First-principles data

CCSD(T)//ωB97X-D3(BJ) run on gas-phase dissociative ionization e⁻ + HMe-amd → CH3NHCNCH3 + CH3⁺ + 2 e⁻, parent molecule: N,N'-dimethylacetamidine finished: 0 K thermochemical threshold energy = 13.61 eV
ωB97M-V//ωB97X-D3(BJ) run on the gas-phase dissociative ionization e⁻ + GaMe2(hfac) → GaMe2⁺ + hfac + 2 e⁻, hfac: hexafluoroacetylacetonato (remark: not checked against measurements) finished: 0 K thermochemical threshold energy = 10.77 eV
r²SCAN-D4//ωB97X-D3(BJ) run on the gas-phase dissociative ionization e⁻ + MgEtCl → MgCl + C2H5⁺ + 2 e⁻ (remark: not checked against measurements) finished: 0 K thermochemical threshold energy = 10.39 eV
ωB97M-V//ωB97X-D3(BJ) run on the gas-phase dissociative ionization e⁻ + SOI2 → SI2⁺ + O + 2 e⁻ (remark: not checked against measurements) finished: 0 K thermochemical threshold energy = 12.50 eV
B2GP-PLYP-D3(BJ)//ωB97X-D3(BJ) run on gas-phase ion-pair formation e⁻ + CoCp(CNMe) → CoCp⁺ + CNMe⁻ (as loosely held pieces) + e⁻, CNMe: methyl isocyanide (remark: not checked against measurements) finished: 0 K thermochemical threshold energy = 9.46 eV
r²SCAN-D4//ωB97X-D3(BJ) run on the gas-phase dissociative electron attachment e⁻ + Mn(CO)3 → Mn(CO)2⁻ + CO (remark: not checked against measurements; a ground state's spin is unsure) finished: 0 K thermochemical threshold energy = 0.44 eV
r²SCAN-D4//ωB97X-D3(BJ) run on the gas-phase dissociative ionization e⁻ + MeNH2 → CH2NH2 + H⁺ + 2 e⁻, parent molecule: methylamine finished: 0 K thermochemical threshold energy = 17.31 eV
B2GP-PLYP-D3(BJ)//ωB97X-D3(BJ) run on the gas-phase dissociative electron attachment e⁻ + ZnEt(NHtBu) → Zn(NHtBu) + C2H5⁻ (remark: not checked against measurements) finished: 0 K thermochemical threshold energy = 3.27 eV